DFT results

Sr2Ge2Se5 in P21/c by r²SCAN+rVV10 => modulus of elasticity in shear 21 GPa, Young's modulus 53 GPa
MgCu4Sn-type LaMgNi4, (100) surface by the study of adsorption in BEEF-vdW (on RPBE's structures) => BEEF-vdW ensemble uncertainty in the N adsorption energy 0.28 eV